GaN(0001) surface with 75% of the surface Ga sites terminated by OH and 25% by H₂O, band of the torsion of OH bonded to Ga (the 4th highest in wavenumber of 4 such; one mode per cell), lateral cell size 1.0 nm² by DFT (PBEsol) (remark: not checked against measurements; the slab has an unscreened polarization field) -> infrared intensity (per cell, field normal to the surface) 2.0 km/mol
α-cristobalite SiO₂(101) with a single-silanol density of 4.9 nm⁻², band of the bend of CH bonded to two C and Ru (mixed with the C-C stretch of CH bonded to two C and Ru; the 3rd highest in wavenumber of 5 such; 2 modes per cell) at the reacting site after the step O-H* + Ru(EtCp)(dmpd) → O-Ru(EtCp)* + Hdmpd (dmpd = 2,4-dimethylpentadienyl), lateral cell size 1.6 nm² by DFT (PBEsol) (remark: not checked against measurements; the product may have lower forms) -> infrared intensity (per cell, field normal to the surface) 0.4 km/mol
otherwise H-covered Si(001)-2×1, with its top layer of Ge, band of the wag of H bonded to B and Ge (mixed with the rock of BH2 bonded to two Ge; twist of BH2 bonded to two Ge; one mode per cell) at the reacting site after the step B2H6(g) → BH3* + BH3(g) (at the two atoms of one dimer (bare Ge and bare Ge)), lateral cell size 2.4 nm² by rev-vdW-DF2 (remark: not checked against measurements; the product may have lower forms) -> infrared intensity (per cell, field normal to the surface) 0.0 km/mol
OH-terminated monoclinic HfO₂(001) (7.6 bridging OH nm⁻²), band of the bend of OH bonded to two Hf (the highest in wavenumber of 5 such; one mode per cell) at the reacting site after the step O-H* + HfCl4 → O-HfCl3* + HCl, lateral cell size 1.1 nm² by DFT (PBEsol) (remark: not checked against measurements; the product may have lower forms; rough, from few k-points) -> infrared intensity (per cell, summed over both in-plane directions) 140 km/mol
H-terminated Ge(100)-(2×1) (one H per dimer atom), band of the C-H stretch of CH3 bonded to N (the lower in wavenumber of 2 such; 2 modes per cell) at the reacting site after the step Ge-H* + SiMe3(NMe2) → Ge-NMe2* + SiHMe3, lateral cell size 1.3 nm² by r²SCAN+rVV10 (remark: not checked against measurements; this method's intensities are noisy on Si and Ge, and weak ones by twofold or more; the product may have lower forms) -> infrared intensity (per cell, field normal to the surface) 16 km/mol
β-phase Si₃N₄ (0001) surface with areal densities of 6.0 NH₂/nm² and 6.0 NH/nm², band of the antisymmetric N-H stretch of weakly hydrogen-bonded NH2 bonded to Si (one mode per cell) at the reacting site after the step N-H* + SiMe3Cl → N-SiMe2Cl* + CH4, lateral cell size 1.5 nm² by DFT (PBEsol) (remark: not checked against measurements; the product may have lower forms; rough, from few k-points) -> infrared intensity (per cell, summed over both in-plane directions) 240 km/mol
hydroxylated α-Al2O3(0001), with 15.3 bridging OH per nm², band of the bend of OH bonded to two Al (the 2nd highest in wavenumber of 4 such; 2 modes per cell) at the reacting site before the step O-H* + O-MoF5* → (O)2MoF4* + HF (earlier: MoF6 binds at O-H and loses F as HF), 1.4 nm² cell by DFT (PBEsol) (remark: not checked against measurements) -> infrared intensity (per cell, field normal to the surface) 11 km/mol
bare Ru(0001), band of the C-H stretch of CH3 bonded to N (the higher in wavenumber of 2 such; 2 modes per cell) at the reacting site before the step NMe2* + H* → HNMe2 (earlier: HNMe2 dissociates at a bond to H), 1.0 nm² cell by rev-vdW-DF2 (remark: not checked against measurements) -> infrared intensity (per cell, field normal to the surface) 45 km/mol